Computed values

According to r2SCAN meta-GGA, Pt4GaSi3 (Pm) has an ε$_{2}$ at 0.5 eV excluding the intraband (Drude) term of 16, an ε$_{2}$ at 0.75 eV excluding the intraband (Drude) term of 7.3, an ε$_{2}$ at 1 eV excluding the intraband (Drude) term of 6.5, an ε$_{2}$ at 1.25 eV excluding the intraband (Drude) term of 8.8, an ε$_{2}$ at 1.5 eV excluding the intraband (Drude) term of 11 and an ε$_{2}$ at 2 eV excluding the intraband (Drude) term of 15.

At the r2SCAN meta-GGA level, cubic HfNbMo$_{4}$ (F$\bar{4}$3m) shows a CIELAB lightness L* of 84, a redness (a*) of 0.00, a yellowness (b*) of 0.00 and a chroma C* of 0.00.

According to r²SCAN+rVV10 shifted to the HSE06 gap, monoclinic C$_{2}$H$_{4}$Li$_{2}$N$_{2}$O$_{6}$S (P2$_{1}$/c) has a lowest photon energy with direct absorption coefficient α$_{dir}$ ≥ 1 μm⁻¹ of 4.97 eV, a calculated absorption edge offset above E$_{g}$ of 0.06 eV, a lowest photon energy with direct absorption coefficient α$_{dir}$ ≥ 10 μm⁻¹ of 5.21 eV, a direct absorption coefficient at 589 nm of 0.00 per μm and an ideal solar conversion efficiency of a 0.5 micron thick PV cell without phonon-assisted absorption of 0.0 %.

At the r2SCAN meta-GGA level, monoclinic Ba$_{3}$Ca$_{2}$Si$_{2}$N$_{6}$ (C2/c) shows an electron effective mass at 25° from the c axis of 0.49 m₀, an electron effective mass m* along a direction tilted 25° from the reciprocal axis a* of 0.57 m₀ and a conduction-band effective mass along b of 0.97 m₀.